Calculated properties

MnGaGe (manganese gallium germanide) (P4/nmm, tetragonal) | r2SCAN+DMFT at 600 K with a fixed double counting, paramagnetic, with an assumed rate for phonons | resistivity at 600 K by DMFT 248 μΩ cm | Seebeck coefficient at 600 K by DMFT -2.7 μV/K
Nd2(CN2)NCl (Cmmm), (201) surface | r2SCAN+rVV10 | surface energy 0.78 J/m²
MnAu5 intermetallic (Pmmn, orthorhombic), (0 0 1) surface plane | DFT (r2SCAN) | work function 4.82 eV
CoPtAsO6 (P-31c, trigonal) | r2SCAN+U (remark: the magnetic order is undecided) | largest atomic moment 2.73 μB | magnetisation 0.50 T | size of the spin polarisation at Fermi level 96 % | lead of parallel spins over the best other order 2 meV per magnetic atom
Sc3Te2Se2 (C2/m, monoclinic), spin-orbit: if heavy | the bands' velocities (r2SCAN, with PBEsol's spin-orbit correction) | plasma energy in r2SCAN, with any correction for spin-orbit coupling 1.96 eV
Ta2Au intermetallic (P4_2/mnm, tetragonal) | DFT (r2SCAN) | density 17.64 g/cm³ | energy above competing phases 71 meV/atom | cohesive energy 6.52 eV/atom | states at Fermi level 0.79 per eV per atom
LaPaS4 (lanthanum protactinium sulfide) (R-3m, rhombohedral) | phonons at Γ and the response to a field (r2SCAN) | static permittivity, as AMSET was given it 20.0 | polar phonon's effective energy 36 meV
Ti4BN2 (Cmcm, orthorhombic) | DFT (r2SCAN) | bulk modulus 232 GPa